[rMS-RPBEl] Ga7N3Sb2As2 [P1] (remark: doubtful: it includes the strain energy of another functional's geometry): heat of formation = -0.01 eV per atom
[GGA-PBEsol] MgCd4O5 [I4/m]: heat of formation = -1.39 eV per atom
[GGA-PBEsol] Hf3ZrNi2Ge2Si2 [Cm]: heat of formation = -0.89 eV per atom
[PET-OMat-S+D3(BJ) (machine-learned potential)] ZrPdGe [Pnma]: heat of formation = -0.97 eV per atom
[MACE-MPA-0 (machine-learned potential)] Ta2ReMn [Pmma]: heat of formation = -0.34 eV per atom
[OFR2] Ba2NF [R-3m] (remark: doubtful: it includes the strain energy of another functional's geometry): heat of formation = -1.88 eV per atom
[DFT-LDA] Zr4GaC2P [P-6m2] (remark: doubtful: it includes the strain energy of another functional's geometry): heat of formation = -0.98 eV per atom
[BEEF-vdW] Ni3Ag6Sb2 [C2/m] (remark: doubtful: it includes the strain energy of another functional's geometry): heat of formation = 0.19 eV per atom
[SevenNet-l3i5 (machine-learned potential)] Ca2NiSi3 [P-62m]: heat of formation = -0.50 eV per atom
[PET-MAD-S 1.6 (machine-learned potential)] MgPd6Ag5 [Cmmm]: heat of formation = -0.17 eV per atom
[r2SCAN meta-GGA] Fe4Co7Pt3 [P4mm] (remark: doubtful: it includes the strain energy of another functional's geometry): heat of formation = -0.17 eV per atom
[r2SCAN meta-GGA] Ta3MoW4B4 [Amm2]: heat of formation = -0.44 eV per atom
[GGA-PBEsol] BaAs2P [C2/m]: heat of formation = -0.65 eV per atom
[GGA-PBEsol] Ti2NbMo3 [Amm2]: heat of formation = -0.12 eV per atom
[DFT-LDA] Ta2NbSe6H3 [Cm]: heat of formation = -0.84 eV per atom
[SevenNet-0 (machine-learned potential)] OsTlO3 [R-3] (remark: doubtful: it relaxed to a cell whose proportions differ from the given one's by over 8%): heat of formation = -0.93 eV per atom